Calculated properties

| Crystal | Symmetry | System | lab value | Theory | Result |
|---|---|---|---|---|---|
| CuNbO5C | No. 4 | - | - | r²SCAN+rVV10 | net magnetic moment 0.00 μB/atom |
| Li2MnC2O8 | No. 2 | - | - | r²SCANh | volume 9.9 Å³/atom |
| LiNbMnAl | F-43m | - | - | DFT-r2SCAN | density 5.14 g/cm³; energy above competing phases 149 meV/atom; cohesive energy 3.78 eV/atom; states at Fermi level 0.39 per eV per atom |
| Sr2C3 | No. 58 | - | - | DFT-r2SCAN | density 4.06 g/cm³; cohesive energy 5.45 eV/atom |
| CoNiCa2N2 | No. 47 | - | - | DFT-r2SCAN | density 4.23 g/cm³; cohesive energy 4.59 eV/atom |
| copper(II) oxide | No. 84 | - | CuO (C2/c): ordered moment = 0.65 μB (for Cu) | DFT-HSE06 | largest atomic moment 0.72 μB; magnetisation 0.00 T; lead of parallel spins over the best other order -18 meV per magnetic atom |
| Ni4TiP2 | No. 136 | - | - | DFT-r2SCAN | density 7.10 g/cm³; energy above competing phases 14 meV/atom; cohesive energy 5.01 eV/atom; states at Fermi level 0.73 per eV per atom |
| Hg2Mn4Ba3As4 | No. 139 | - | - | DFT-r2SCAN | shear modulus 21 GPa; Young's modulus 54 GPa |
| trigonal strontium digermanide | - | (01-11) face | - | DFT-r2SCAN | surface energy 0.60 J/m2 |
| MgFe4P2 | Pnnm | - | - | DFT-r2SCAN | largest atomic moment 2.23 μB; magnetisation 0.00 T; size of the spin polarisation at Fermi level 0.00 %; lead of parallel spins over the best other order -26 meV per magnetic atom |
| CaY2O4 | Fd-3m | (100) surface | - | DFT-r2SCAN | surface energy 1.08 J/m2 |
| vaterite LuBO3 | C2/c | - | - | DFT-r2SCAN | net magnetic moment 0.00 μB/atom |